Calculated properties

Task: estimate the vdW-DF-C09 result for GaSbCl (space group P-3m1, #164).
Answer: volume per atom 24.6 Å3/atom

Q: What does PBE+U give for FeLi3F6 (space group R-3, #148)?
A: The volume per atom is 10.9 Å3/atom.

Task: estimate the HSE06 result for a 2D sheet of Zr2TeS2Se (on the lattice of Sn2TeS2Se) (remark: doubtful: the step to a band edge, which was taken from another method's bands, may not hold here).
Answer: calculated smallest direct gap 0.675 eV

Q: What does PBEsol give for FeBC (space group P-6m2, #187)?
A: The magnetization M is 0.90 μB/atom.

Q: What does LDA give for GeSi3C3Sn (space group Pm) (-1.6% biaxial strain in the (010) plane)?
A: The volume per atom is 13.3 Å3/atom.

Task: estimate the PBE result for Cu2GaAlO4 (space group C2/m) (remark: doubtful).
Answer: harmonic average of the effective mass of holes over crystal directions 1.723 m_e

Q: What does PBE give for Cd7S3Se2Te2 (space group Imm2) (+0.5% biaxial strain in the (010) plane)?
A: The calculated smallest direct gap is 0.359 eV.

Task: estimate the LDA result for TiN (space group Fm-3m) (on the lattice of HfN).
Answer: nearest-neighbor distance averaged over all atoms 2.232 Å and average distance from the Ti site to its 6 nearest neighbors 2.232 Å

Q: What does MACE-MPA-0 (machine-learned potential) give for MnFePtNi9 (space group P3m1)?
A: The min. optical phonon freq. at Γ (imag. as negative) is 95.93 cm⁻¹.

Task: estimate the HSEsol result for SiSn (space group Imm2, #44).
Answer: calculated smallest direct gap 0.264 eV

Q: What does PET-OMAD-S (machine-learned potential) give for Ba2PSbS6 (space group Fm-3m, #225) (remark: without LO-TO splitting)?
A: The maximum zone-center phonon frequency (no LO-TO splitting) is 310 cm⁻¹.

Q: What does PBEsol give for Ga3AlAs4 (space group Pm)?
A: The minimum first-shell distance around Ga is 2.459 Å and the distance from Ga to its farthest first-shell neighbor is 2.473 Å.